First-principles data

- the gas-phase reaction RhH(CO)4 → Rh(CO)4 + H: rev-vdW-DF2//PBE0-D3(BJ) (remark: not checked against measurements) reaction enthalpy at 298 K 278.1 kJ/mol
- amorphous indium gallium oxide (In:Ga = 1:1 in atomic ratio) with interstitial hydrogen: HSE (remark: a learned potential made the glass; not checked against measurements; only 9 of 32 sites gave a value; in r2SCAN it would probably ionise first at some sites; a larger cell would probably lower r2SCAN's barrier at some sites) standard deviation over sites of the lowest single-hop barrier (charge -1, from H on metal to a hydroxyl) 0.43 eV
- the gas-phase reaction PbEt3 → PbEt2 + Et: CCSD(T)//PBE0-D3(BJ) bond dissociation enthalpy at 298 K 88.8 kJ/mol
- α-quartz SiO<sub>2</sub> (#154), C–C defect pair (C<sub>Si</sub>–C<sub>Si</sub>), charge +1, spin 1/2, about C1 symmetry, nucleus: C with 3 O at 1.20 to 1.34 Å, part of the defect, 2.62 Å from the atom with the most spin: HSE principal ¹³C hyperfine value (smallest in size) -1.01 MHz, principal ¹³C hyperfine value (middle in size) -1.09 MHz, principal ¹³C hyperfine value (largest in size) 1.71 MHz, core-polarization part of the isotropic ¹³C hyperfine coupling 0.02 MHz
- SiBr<sub>2</sub> adsorbate on Mo<sub>3</sub>Si(110), Si-terminated: RPBE//rev-vdW-DF2 (remark: the same calculation in rev-vdW-DF2 missed its lab check on binding energies; some starts fell apart, so it may be short-lived) harmonic free energy of adsorption at 10 Pa (200 °C) -0.38 eV, harmonic free energy of adsorption at 10 Pa (300 °C) -0.11 eV, harmonic free energy of adsorption at 10 Pa (400 °C) 0.15 eV
- an isolated pair of neutral Sr and W atoms, lowest electronic state found, relative to the separate atoms: scalar-relativistic MP2 (remark: not checked against measurements; lacks spin-orbit coupling, which matters here) interaction energy (1.8 Å apart) 6.009 eV, interaction energy (2 Å apart) 2.572 eV, interaction energy (2.4 Å apart) 0.374 eV, interaction energy (2.6 Å apart) -0.425 eV, interaction energy (2.8 Å apart) -0.781 eV
- pair of neutral S and Cu atoms in vacuum, lowest electronic state found, head-on collision, vs. center-of-mass energy: scalar-relativistic Hartree-Fock (remark: not checked against measurements) distance of closest approach (at 1000 eV) 0.4806 Å, distance of closest approach (at 3000 eV) 0.322 Å
- wurtzite-structure AlN containing 16.7 at.% magnesium and 16.7 at.% hafnium relative to total cations, (0001) film, -1% epitaxial strain, one Al<sub>32</sub>Mg<sub>8</sub>Hf<sub>8</sub>N<sub>48</sub> SQS supercell: r2SCAN+rVV10 mean Born effective charge of N (perpendicular to c) -2.63 e, mean Born effective charge of N (along c) -2.81 e
- isolated Mg atom on substrate-free 1H-WSe<sub>2</sub> single layer with a through-thickness Se divacancy, one Se atom missing from each face at the same lateral site: r2SCAN+rVV10 (remark: not checked against measurements) barrier to pass through the sheet from where it lands 2.63 eV
- scission of surface-bound CH<sub>2</sub>OH into surface-bound CH<sub>2</sub> and OH on Co(0001): harmonic transition-state theory on RPBE//rev-vdW-DF2 log10 of the forward rate constant in s⁻¹ (200 °C) 7.7, log10 of the forward rate constant in s⁻¹ (300 °C) 8.7, log10 of the forward rate constant in s⁻¹ (400 °C) 9.4, log10 of the backward rate constant in s⁻¹ (300 °C, per site at unit coverages) 1.6
- low-density amorphous structure of InGaZnO<sub>4</sub> at 5.24 grams per cubic centimetre, O atom (bonded to 1 In, 1 Ga and 1 Zn; to 2 In, 1 Ga and 1 Zn without the defect; 2.93 Å from the defect) at an O vacancy holding one H (charge -1; as H on metal; the missing O was bonded to 2 In and 2 Zn; nearest metals In at 1.5 Å, In at 2.1 Å, Zn at 2.5 Å, Zn at 2.6 Å and Ga at 3.9 Å): LAK on r2SCAN geometries (remark: such values missed their lab check; a learned potential made the glass; metals trap two of the electrons, and in HSE06 such forms are almost never as stable as charge +1) quadrupole coupling C_Q of ¹⁷O 3.28 MHz
- the aqueous cleavage of the Si-O bond of Si(OSiH3)2(CH3)-OSiH3 (a cluster model of a low-k organosilicate) by water (helped by ethylenediamine), 3 further explicit waters, etchant at 1 mol/L, an alternative to the lowest path found, associative path: r2SCAN-D4/SMD//B3LYP-D4 (remark: this method missed its lab check) Gibbs energy barrier at 25 °C (largest rise from the reactants or any minimum reached first) 67.4 kJ/mol